Computed values

Task: estimate the PBE0-D3(BJ)//ωB97X-D3(BJ) result for an intermediate in the gas-phase formation of AlBrF₂ and BBr₂F from AlF₃ and BBr₃ via ligand exchange (S = 0, new bonds formed and old bonds not yet broken) (remark: not checked against measurements).
Answer: enthalpy minus the summed enthalpies of the isolated reactants, all at 298 K -72.5 kJ mol⁻¹

Task: estimate the ωB97M-V//ωB97X-D3(BJ) result for the MoI₄···CH₃OH precursor complex on the gas-phase protolysis pathway to Mo(CH₃O)I₃ + HI (triplet state) (remark: not checked against measurements).
Answer: enthalpy minus the summed enthalpies of the isolated reactants, all at 298 K -64.0 kJ mol⁻¹

Q: What does PBE0-D3(BJ)//ωB97X-D3(BJ) give for the reactant complex of the gas-phase oxidative addition RhCp(CO) + PH3 → RhH(PH2)Cp(CO) (multiplicity: singlet) (remark: not checked against measurements)?
A: The enthalpy minus the summed enthalpies of the isolated reactants, all at 298 K is -203.5 kJ mol⁻¹.

Q: What does ωB97M-V//ωB97X-D3(BJ) give for the reactant complex of the gas-phase protolysis MoO2F2 + HN(CH3)2 → MoO2(N(CH3)2)F + HF (singlet) (remark: not checked against measurements)?
A: The enthalpy minus the summed enthalpies of the isolated reactants, all at 298 K is -110.3 kJ mol⁻¹.

Task: estimate the PW6B95-D3(BJ)//ωB97X-D3(BJ) result for the Rh(CH₃)₄F₂···Al(CH₃)₂F product complex formed by gas-phase ligand exchange between Rh(CH₃)₃F₃ and Al(CH₃)₃ (spin doublet) (remark: not checked against measurements; a species has a lower, rearranged form).
Answer: enthalpy minus the summed enthalpies of the isolated reactants, all at 298 K -339.8 kJ mol⁻¹

Q: What does r²SCAN-D4//ωB97X-D3(BJ) give for the pre-reaction complex of the gas-phase insertion Ta(CH₃)₃Cl₂ + SiHCl → Ta(SiHClCH₃)(CH₃)₂Cl₂ (multiplicity: singlet) (remark: not checked against measurements)?
A: The enthalpy minus the summed enthalpies of the isolated reactants, all at 298 K is -84.3 kJ mol⁻¹.

Q: What does PBE0-D3(BJ)//ωB97X-D3(BJ) give for the reactant complex of the gas-phase protolysis MoBr4 + HCOOH → Mo(HCOO)Br3 + HBr (triplet) (remark: not checked against measurements)?
A: The enthalpy minus the summed enthalpies of the isolated reactants, all at 298 K is -56.9 kJ mol⁻¹.

Q: What does r²SCAN-D4//ωB97X-D3(BJ) give for the product complex of the gas-phase protonolysis RhF₆ + (CH₃)₃CNH₂ → Rh((CH₃)₃CNH)F₅ + HF (multiplicity = 4) (remark: not checked against measurements)?
A: The enthalpy minus the summed enthalpies of the isolated reactants, all at 298 K is -191.6 kJ mol⁻¹.

Task: estimate the PBE0-D3(BJ)//ωB97X-D3(BJ) result for the reactant complex of the gas-phase ligand exchange In(CH3)Cl2 + Al(CH3)3 → In(CH3)2Cl + Al(CH3)2Cl (singlet) (remark: not checked against measurements).
Answer: enthalpy minus the summed enthalpies of the isolated reactants, all at 298 K -36.8 kJ mol⁻¹

Q: What does PW6B95-D3(BJ)//ωB97X-D3(BJ) give for the product complex of the gas-phase protolysis V(N(CH₃)₂)4 + HCOOH → V(N(CH₃)₂)3(HCOO) + HN(CH₃)₂ (spin doublet) (remark: not checked against measurements)?
A: The enthalpy minus the summed enthalpies of the isolated reactants, all at 298 K is -104.4 kJ mol⁻¹.

Task: estimate the PBE0-D3(BJ)//ωB97X-D3(BJ) result for the Mo(C₂H₅)I₃···Zn(C₂H₅)I product complex formed by gas-phase ligand exchange between MoI₄ and Zn(C₂H₅)₂ (triplet state) (remark: not checked against measurements).
Answer: enthalpy minus the summed enthalpies of the isolated reactants, all at 298 K -136.5 kJ mol⁻¹

Q: What does ωB97M-V//ωB97X-D3(BJ) give for the reactant complex of the gas-phase protolysis Ru(Me-amd)2(CO)2 + (CH3)2NNH2 → Ru(CH3N(CH3)NH)(Me-amd)(CO)2 + HMe-amd (singlet; HMe-amd: N,N'-dimethylacetamidine, Me-amd: N,N'-dimethylacetamidinate) (remark: not checked against measurements)?
A: The enthalpy minus the summed enthalpies of the isolated reactants, all at 298 K is -29.7 kJ mol⁻¹.

Q: What does PBE0-D3(BJ)//ωB97X-D3(BJ) give for the reactant complex of the gas-phase ligand exchange Ni(Me-amd)2 + BH3 → NiH(Me-amd) + BH2N(C(CH3)(NCH3))(CH3) (singlet; Me-amd: N,N'-dimethylacetamidinate) (remark: not checked against measurements; spin-contaminated)?
A: The enthalpy minus the summed enthalpies of the isolated reactants, all at 298 K is -144.2 kJ mol⁻¹.

Task: estimate the ωB97M-V//ωB97X-D3(BJ) result for the product complex of the gas-phase abstraction Mo((CH3)3CN)2Cl2 + SiH3 → Mo((CH3)3CN)2Cl + SiH3Cl (spin doublet) (remark: not checked against measurements).
Answer: enthalpy minus the summed enthalpies of the isolated reactants, all at 298 K -96.9 kJ mol⁻¹

Task: estimate the ωB97M-V//ωB97X-D3(BJ) result for the GaClF₂···HCl precursor complex on the gas-phase protolysis pathway to GaCl₂F + HF (multiplicity: singlet) (remark: not checked against measurements).
Answer: enthalpy minus the summed enthalpies of the isolated reactants, all at 298 K -40.1 kJ mol⁻¹

Task: estimate the ωB97M-V//ωB97X-D3(BJ) result for the GaF₃···CH₃SH precursor complex on the gas-phase protolysis pathway to Ga(CH₃S)F₂ + HF (multiplicity: singlet) (remark: not checked against measurements).
Answer: enthalpy minus the summed enthalpies of the isolated reactants, all at 298 K -106.8 kJ mol⁻¹